Compound & Symmetry & Case & Functional & Remark & Result \\
\hline
InP & P4/nmm & - & GGA-PBEsol & doubtful & electronic density of states near the Fermi level (within about 0.4 eV) 0.271 states/eV per atom \\
HfNbCN & R3m & - & r2SCAN meta-GGA & - & electronic density of states near the Fermi level (within about 0.4 eV) 0.308 states/eV per atom \\
intermetallic YAg4In & F-43m & neutral silver-on-yttrium antisite, 24-atom cell & PW91 & - & electronic density of states near the Fermi level (within about 0.4 eV) 0.327 states/eV per atom \\
bct elemental tin & I4/mmm & - & r2SCAN meta-GGA & - & electronic density of states near the Fermi level (within about 0.4 eV) 0.518 states/eV per atom \\
tantalum disilicide (TaSi2) & P3112 & hafnium incorporated on the tantalum sublattice, 1 in 9 & GGA-PBE & - & electronic density of states near the Fermi level (within about 0.4 eV) 0.279 states/eV per atom \\
intermetallic PtAu & P4/mmm & neutral platinum vacancy defect, 32-atom cell & GGA-PBE & doubtful & electronic density of states near the Fermi level (within about 0.4 eV) 0.784 states/eV per atom \\
CrMoB4 & Immm & - & rSCAN & - & electronic density of states near the Fermi level (within about 0.4 eV) 0.401 states/eV per atom; near-EF spin polarization 26.83 %; largest single-site spin moment (m_max) 2.359 Bohr magnetons \\
Ta6InPb & Pm-3 & - & GGA-PBEsol & doubtful & electronic density of states near the Fermi level (within about 0.4 eV) 1.100 states/eV per atom \\
intermetallic InAu2Bi & P-6m2 & cadmium incorporated on the indium sublattice, 1 in 8 & r2SCAN meta-GGA & doubtful & electronic density of states near the Fermi level (within about 0.4 eV) 0.311 states/eV per atom \\
indium monobismuthide (InBi) & P4/nmm & under +0.5% of biaxial strain in the (001) plane & r2SCAN meta-GGA & - & electronic density of states near the Fermi level (within about 0.4 eV) 0.329 states/eV per atom \\
ordered NbWS2Te1.5Se0.5 & - & atomically thin sheet & GGA-PBE & doubtful & electronic density of states near the Fermi level (within about 0.4 eV) 0.511 states/eV per atom \\
delta′-dititanium nitride & - & - & GGA-PBE & - & electronic density of states near the Fermi level (within about 0.4 eV) 0.496 states/eV per atom \\
bcc elemental iron & - & neutral nitrogen interstitial defect, 32-atom cell & r2SCAN meta-GGA & - & electronic density of states near the Fermi level (within about 0.4 eV) 0.591 states/eV per atom; near-EF spin polarization -20.07 %; M_tot per cell 78.61 Bohr magnetons; largest single-site spin moment (m_max) 2.715 Bohr magnetons \\
Co3NiFe4 & Im-3m & Mn substituting for Ni, 1 in 4 & r2SCAN+rVV10 & - & electronic density of states near the Fermi level (within about 0.4 eV) 0.556 states/eV per atom; near-EF spin polarization -50.69 %; M_tot per cell 74.55 Bohr magnetons; largest single-site spin moment (m_max) 3.077 Bohr magnetons \\
ordered Si1.5Ge0.5C & P3m1 & - & r2SCAN meta-GGA & - & electronic density of states near the Fermi level (within about 0.4 eV) 0.172 states/eV per atom \\
TiNbRu2 & Fm-3m & Mo substituting for Ti, 25% Mo & rSCAN & doubtful & electronic density of states near the Fermi level (within about 0.4 eV) 0.998 states/eV per atom \\
NbSiC2 & P3m1 & Ga substituting for Si (site 2 of 2), 25% Ga & revTPSS & - & electronic density of states near the Fermi level (within about 0.4 eV) 0.293 states/eV per atom \\
NbWSTe3 & P3m1 & Sb substituting for Te (site 3 of 3), 1 in 12 & r2SCAN meta-GGA & - & electronic density of states near the Fermi level (within about 0.4 eV) 0.428 states/eV per atom \\
titanium platinum palladium silicide TiPt2PdSi4 & Pm & antimony incorporated on the silicon sublattice (site 1 of 4), 6.25% Sb & r2SCAN meta-GGA & - & electronic density of states near the Fermi level (within about 0.4 eV) 0.467 states/eV per atom \\
intermetallic MnFeNi & P3m1 & chromium incorporated on the iron sublattice, 25% Cr & r2SCAN meta-GGA & - & electronic density of states near the Fermi level (within about 0.4 eV) 1.198 states/eV per atom \\
intermetallic ZrNb2 & Fd-3m & - & rSCAN & - & electronic density of states near the Fermi level (within about 0.4 eV) 1.578 states/eV per atom \\
gallium(III) arsenide (GaAs) & P-3m1 & tin incorporated on the gallium sublattice, 1 in 18 & r2SCAN meta-GGA & - & electronic density of states near the Fermi level (within about 0.4 eV) 0.431 states/eV per atom \\
C54 titanium digermanide & Fddd & tantalum incorporated on the titanium sublattice, 12.5% Ta & GGA-PBEsol & - & electronic density of states near the Fermi level (within about 0.4 eV) 0.347 states/eV per atom \\
AlB2-type HfB2 & P6/mmm & - & GGA-PBE & - & electronic density of states near the Fermi level (within about 0.4 eV) 0.091 states/eV per atom \\